Computed values

V3Cr (space group #123) by optPBE-vdW → lowest optical phonon at the zone centre (negative if imaginary) 140.0 cm⁻¹
ZnPd2Cu (space group #225), -0.8% biaxial strain parallel to (110) by CHGNet 0.3.0 (machine-learned potential) → energy relative to the unstrained cell 0.899 meV/atom, mean in-plane stress, positive in tension -1.291 GPa
Cu3Al (space group I4/mmm), on the lattice of Co3Al by r²SCAN → density of states within about 0.2 eV of the Fermi level 0.245 states/eV per atom, mean Fermi velocity 12.47 10⁵ m/s
AlAu (space group #187), 3:3 superlattice by r²SCAN → density of states within about 0.4 eV of the Fermi level 0.310 states/eV per atom, Drude plasma energy (mean over directions) 7.329 eV, Drude plasma energy (in the basal plane) 7.613 eV, Drude plasma energy (along c) 6.724 eV, resistivity times mean free path, ρλ (mean over directions) 10.11 10⁻¹⁶ Ω m², resistivity times mean free path, ρλ (in the basal plane) 9.143 10⁻¹⁶ Ω m²